orthorhombic PbHf$_{2}$O$_{5}$ [Pmmn, No. 59] by DFT-r2SCAN → magnetic moment per atom 0.00 μ_B/atom
orthorhombic Li$_{4}$Ce$_{3}$Ge$_{4}$ [Immm, No. 71] by r2SCAN+rVV10 → magnetic moment per atom 0.00 μ_B/atom
NaCl-type strontium monoxide by r2SCAN0 → magnetic moment per atom 0.00 μ_B/atom
tetragonal Mg$_{7}$WBe$_{8}$Si$_{16}$P$_{32}$ [I$\bar{4}$, No. 82] by DFT-r2SCAN → magnetic moment per atom 0.00 μ_B/atom
Cu2CdSiSeS3 [Cm] by DFT-r2SCAN → magnetic moment per atom 0.00 μ_B/atom
cubic La$_{3}$SiBr$_{3}$ [I4$_{1}$32, No. 214] by r2SCAN+rVV10 → magnetic moment per atom 0.00 μ_B/atom
TlLa5Se8 [I-4] by r2SCAN+rVV10 → magnetic moment per atom 0.00 μ_B/atom
α-CoSn$_{3}$ by r2SCAN+rVV10 → magnetic moment per atom 0.00 μ_B/atom
monoclinic LaP$_{7}$ [P2$_{1}$/c, No. 14] by DFT-HSE06 → magnetic moment per atom 0.00 μ_B/atom
tetragonal TaNi$_{3}$Pt$_{4}$ [I4/mmm, No. 139] by DFT-r2SCAN (remark: the magnetic order is undecided) → magnetic moment per atom 0.00 μ_B/atom
orthorhombic AgZnGaS$_{3}$ [C222$_{1}$, No. 20] by DFT-r2SCAN → magnetic moment per atom 0.00 μ_B/atom
tetragonal FeIn$_{3}$ [P4$_{2}$/mnm, No. 136] by r2SCAN+rVV10 → magnetic moment per atom 0.50 μ_B/atom